First-principles data

olivine FeO4P(110) surface [Pnma], O-terminated, with O, P, a half-occupied layer of O, Fe, a half-occupied layer of O, O, O and P beneath, from the bulk band edges by r²SCAN+U -> CBM depth below vacuum 7.54 eV
AgZn2GaSe4 [I-42m], Li on Zn's site by r²SCAN with HSE06 band edges -> (0/−1) acceptor level above the valence band 0.06 eV, (0/−1) acceptor level below the conduction band 1.77 eV
O2Te [Fdd2], Al at the Te position by r²SCAN with HSE06 band edges (remark: further charges may be stable) -> zero-phonon line for hole capture in charge state -3 2.95 eV, lattice relaxation energy for hole capture by the -3 charge state 0.96 eV, mean phonon energy Eph for capture of a hole by the -3 charge state 44 meV, lower bound to the Huang-Rhys S factor for hole capture at a centre in charge state -3 21.8, crossing-point barrier for nonradiative multiphonon hole capture by the center in charge state -3 1.04 eV, vertical emission energy for radiative hole capture by the -3 state 2.00 eV
C15 Fe2Lu(100) surface, terminated by a half-occupied layer of Fe, with Lu beneath by r2SCAN -> vertical relaxation of surface iron (negative towards the centre of the slab) -0.20 angstrom
Ti2Ni2GaSb [I-42d], interstitial H, in the growth that favours it most by r²SCAN with HSE06 band edges -> formation energy ΔEf with the Fermi level at the center of the bandgap 0.70 eV
DyNaSe2 [R-3m], As at the Se position by HSE06 (remark: further charges may be stable; 4f levels left out) -> (0/−1) acceptor level above the valence band 0.88 eV, (0/−1) acceptor level below the conduction band 1.74 eV
GaP3Sr3(201) surface [Cmce], Sr-terminated, with P, P, Sr and Ga beneath by r²SCAN+rVV10 -> specific surface energy 0.95 J m-2
cubic BaO3Sn(100) surface, BaO-terminated, with SnO2 beneath, from the bulk band edges by HSE06 -> CBM depth below vacuum 2.24 eV; vs experiment: BaO3Sn (Pm-3m): electron affinity = 3.91 eV
Bi4Cu3La3 [I-43d], O at the Bi position by r²SCAN+rVV10 with HSE06 band edges -> (+1/0) donor level above the valence band 0.08 eV, (+1/0) donor level below the conduction band 0.46 eV
beta-AlAu2(100) surface, terminated by 2 Au, with Au, 2 Au and 2 Al beneath by r2SCAN -> vertical relaxation of surface gold (negative towards the centre of the slab) 0.18 angstrom
Ga0.633P0.367N [P63mc], substitutionally disordered alloy by r2SCAN (remark: The cell didn't keep the structure that is given, since its atoms moved up to 2.7 Å from their sites, so its values are those of a distorted form; Its mixing energy is beyond any such alloy's, so the calculation probably failed) -> mean atomic volume 12.2 Å³/atom
Ca2Ge3O8 [C2/m], Sb at the Ge position, Wyckoff site 4h, x = 0, y = 0.26, z = 0.5 by r²SCAN with HSE06 band edges -> unpaired electron number in the q = +1 state 0.00, unpaired electron number in the q = 0 state 1, unpaired electron number in the q = -1 state 0.00
IrSiSe [P21/c], (010) surface, ending in Si over Se by r2SCAN -> offset of occupied surface levels above the VB edge 0.47 eV, lowest empty surface level below the bottom of the conduction band 0.27 eV, direction-averaged surface stress (tensile positive) 0.0 N/m
Ca4O19P6 [P-1], O vacancy, Wyck. 2i, x/a = 0.18, y/b = 0.97, z/c = 0.44 by r²SCAN with HSE06 band edges (remark: further charges may be stable) -> E_ZPL (electron capture, initial charge +1) 4.77 eV, dFC (electron capture, initial charge state +1) 1.94 eV, average phonon energy ⟨ħω⟩ for electron trapping at a defect of charge +1 78 meV, S (Huang–Rhys, lower bound) for e⁻ capture at q = +1 24.9, classical electron capture barrier for charge state +1 1.03 eV, luminescence band maximum for radiative capture of an electron by the defect with charge +1 2.83 eV
zinc-blende AsIn [F-43m], As vacancy by r²SCAN+rVV10 with HSE06 band edges -> (+1/0) donor level above the valence band 0.42 eV, (+1/0) donor level below the conduction band 0.00 eV
BiO2 [C2/c], (110) surface, ending in half a plane of Bi over O by r2SCAN -> offset of occupied surface levels above the VB edge 0.63 eV, direction-averaged surface stress (tensile positive) 0.4 N/m